Calculated properties

Q: What does r²SCAN+D3(BJ) give for a substitutional La impurity at the Y site (site 2 of 2) in yttrium indium oxide in P63cm (1 of 6 replaced)?
A: The energy of substitution is 0.5 eV.

Task: estimate the SCAN+rVV10 result for Ta substituting for V in LaVO4 in P21/c (1 in 4) (remark: doubtful: it includes the strain energy of another functional's geometry).
Answer: energy of substitution -0.5 eV

Task: estimate the HSE06 hybrid DFT result for a substitutional Nb impurity at the Ge site in A15 V3Ge (1 of 8 replaced).
Answer: energy of substitution 1.9 eV

Q: What does r2SCAN meta-GGA give for a substitutional Ni impurity at the Cr site in TaNb2CrN2 in P4/nmm (1 of 8 replaced)?
A: The energy of substitution is 1.0 eV.